Simulation summary

Compound & Functional & Result \\
\hline
cubic Ta (110) grown on tetragonal InPS$_4$ (100) & r2SCAN+rVV10 & shortest film–substrate distance 2.40 angstrom; dipole potential step across the interface -0.438 eV \\
P63/mmc CuScO2(11-22) on Ima2 Sr2In2O5(100) & r2SCAN+rVV10 & shortest film–substrate distance 1.78 angstrom \\
Pnma SrNbO3(100) on Pm-3m UO3(110), fit 2 & r2SCAN+rVV10 & shortest film–substrate distance 1.91 angstrom; dipole potential step across the interface -3.02 eV \\
cubic Ag (100) grown on cubic RbF (100) & r2SCAN+rVV10 & shortest film–substrate distance 2.90 angstrom; dipole potential step across the interface 1.68 eV \\
cubic HfN (100) grown on tetragonal Rb$_2$HgO$_2$ (001) & r2SCAN+rVV10 & shortest film–substrate distance 1.84 angstrom; dipole potential step across the interface 0.992 eV \\
cubic NbN (100) grown on orthorhombic PbCl$_2$ (100) & r2SCAN+rVV10 & shortest film–substrate distance 2.48 angstrom; dipole potential step across the interface -2.39 eV \\
cubic Ag (110) grown on orthorhombic BaCu$_2$S$_2$ (101) & r2SCAN+rVV10 & shortest film–substrate distance 2.52 angstrom; dipole potential step across the interface -0.0139 eV \\
cubic TiN (100) grown on cubic Li$_3$Sb (100) & r2SCAN+rVV10 & shortest film–substrate distance 1.96 angstrom; dipole potential step across the interface 0.432 eV \\
P6222 TaGe2(10-10) on I-42d CdSnAs2(110) & r2SCAN+rVV10 & shortest film–substrate distance 2.44 angstrom; dipole potential step across the interface -0.635 eV \\
I41/amd Zr9S2(101) on P-3m1 CaMg2Sb2(0001) & r2SCAN+rVV10 & shortest film–substrate distance 2.57 angstrom; dipole potential step across the interface 0.415 eV \\
cubic Bi$_2$Ir$_2$O$_7$ (110) grown on tetragonal InGaAs$_2$ (100) [zincblende (110)] & r2SCAN+rVV10 & shortest film–substrate distance 1.92 angstrom; dipole potential step across the interface -0.209 eV \\
hexagonal La (0001) grown on rhombohedral ZnSnF$_6$ (01-12) & r2SCAN+rVV10 & shortest film–substrate distance 2.21 angstrom; dipole potential step across the interface -2.44 eV \\
cubic AcH$_2$ (110) grown on rhombohedral Ba$_2$BiSbO$_6$ (11-20) & r2SCAN+rVV10 & shortest film–substrate distance 2.42 angstrom; dipole potential step across the interface -1.08 eV \\
Im-3m Ta(110) on I-42m Zr3GeO8(101), fit 2 & r2SCAN+rVV10 & shortest film–substrate distance 2.05 angstrom; dipole potential step across the interface 2.07 eV \\
cubic YH$_2$ (111) grown on rhombohedral Bi$_2$GeTe$_4$ (0001) & r2SCAN+rVV10 & shortest film–substrate distance 2.93 angstrom; dipole potential step across the interface -2.02 eV \\
cubic MgS (100) grown on cubic C (100) & r2SCAN+rVV10 & shortest film–substrate distance 1.97 angstrom; dipole potential step across the interface -3.21 eV \\